{"formula": "In3GaAs4", "sg": "Pm", "case": "substitutional tin on the arsenic site (site 4 of 4), 1 in every 16 substituted", "xc": "r²SCAN", "substitutional energy [eV]": 1.65}
{"formula": "Mg3Y2CuAu", "sg": "Amm2", "xc": "HSE", "N(E) within ~0.4 eV of E_F [states/eV per atom]": 0.471, "alloy formation enthalpy from the Cmmm parent compounds Mg3Y2Cu2 and Mg3Y2Au2 [meV per atom]": -8.229}
{"formula": "Ti3Ni3Ge2Si", "sg": "P-62m", "case": "(10-10) surface, 16.0 Å film", "xc": "HSE12s", "N(E) within ~0.2 eV of E_F [states/eV per atom]": 0.443}
{"formula": "KLaTi2O6", "sg": "C2/m", "xc": "DD-r2SCANH", "calculated max. energy gap near E_F [eV]": 6.551, "calculated HOMO-LUMO gap [eV]": 6.551}
{"formula": "Ca3Sn2O7", "sg": "Cmc21", "xc": "LDA", "remark": "doubtful: it includes the strain energy of another functional's geometry", "ΔH_f [eV per atom]": -2.78}
{"formula": "BaNiO2", "sg": "Cmcm", "case": "(100) face, 8.4-Å-thick slab", "xc": "r²SCAN", "vacuum work function [eV]": 3.24}
{"formula": "YNi2Al2", "sg": "I4/mmm", "case": "neutral aluminum self-interstitial, supercell size: 30 atoms", "xc": "r²SCAN", "N(E) within ~0.4 eV of E_F [states/eV per atom]": 0.618}
{"formula": "CoNiCu2", "sg": "P3m1", "case": "neutral Ni vacancy, 36-atom cell, from the pure elements", "xc": "r2SCAN+rVV10", "remark": "doubtful: it includes the strain energy of another functional's geometry", "E_f [eV]": 1.75}
{"formula": "In3Se2", "sg": "R-3m", "xc": "MS-B86bl", "N(E) within ~0.4 eV of E_F [states/eV per atom]": 0.260}
{"formula": "Sn2WMo2S10", "sg": "P1", "case": "neutral vacancy on the sulfur sublattice (site 3 of 6), 30-site supercell, all Δμ = 0 relative to the elemental phases", "xc": "r2SCAN+rVV10", "E_f [eV]": 1.45}
{"formula": "GeSe2", "sg": "I-42d", "case": "substitutional niobium on the germanium site, 1 in every 10 substituted", "xc": "r2SCAN+rVV10", "net μ_spin per cell [Bohr magnetons]": 1, "maximum spin magnetic moment on a single atom [Bohr magnetons]": 0.574}
{"formula": "Ir3PtAl4", "sg": "P4/mmm", "xc": "r2SCAN+SOC", "N(E) within ~0.2 eV of E_F [states/eV per atom]": 0.176}
{"formula": "AgZn2Ga", "sg": "P4/mmm", "xc": "MACE-MPA-0 (machine-learned potential)", "remark": "without LO-TO splitting", "highest-frequency Γ mode without LO–TO splitting [1/cm]": 182}
{"formula": "ScPdIn2", "sg": "C2/m", "xc": "r2SCAN+D3(BJ)", "remark": "doubtful: it includes the strain energy of another functional's geometry", "ΔH_f [eV per atom]": -0.64}
{"formula": "B3Si", "sg": "Imma", "case": "Bi substituting for Si (site 1 of 2), 1 in 16", "xc": "HSE", "substitutional energy [eV]": 2.87}
{"formula": "Cs2CuMnI3Cl3", "sg": "Fmm2", "xc": "TM", "remark": "doubtful: it includes the strain energy of another functional's geometry", "ΔH_f [eV per atom]": -1.23}
{"formula": "YPdAs", "sg": "P63mc", "case": "(11-20) face, 6.4-Å-thick slab", "xc": "r²SCAN", "mean nearest-neighbor separation [angstrom]": 2.628, "separation of the film's two opposite outermost atomic planes [angstrom]": 4.766, "closest atom–atom distance [angstrom]": 2.479}
{"formula": "Ru", "sg": "R-3m", "xc": "HSE", "calculated band gap [eV]": 0.00, "measured": "Ru (phase not stated): band gap = 0 eV (a metal, no gap)"}
{"formula": "TaIr3", "sg": "R-3m", "xc": "GGA-PBEsol", "frequency of the lowest Γ-point optical mode (negative values denote imaginary frequencies) [1/cm]": 106.8}
{"formula": "Mg2Cd3Te5", "sg": "I-4m2", "xc": "r²SCAN", "V/N [Å^3/atom]": 34.6}
{"formula": "Mg2LaPd2", "sg": "I4/mmm", "case": "Gd substituting for La, 1 in 5", "xc": "GGA-PBEsol", "substitutional energy [eV]": 0.12}
{"formula": "Y5SiSe4", "sg": "I4/m", "case": "(100) surface, 18.1 Å film", "xc": "MS1", "N(E) within ~0.2 eV of E_F [states/eV per atom]": 0.370}
{"formula": "La4YSc3O12", "sg": "P-1", "xc": "GGA-PBEsol", "electron effective mass m* [m_e]": 1.39}
{"formula": "BaZn2", "sg": "Imma", "case": "(110) face, 8.4-Å-thick slab", "xc": "GGA-PBEsol", "N(E) within ~0.2 eV of E_F [states/eV per atom]": 0.765}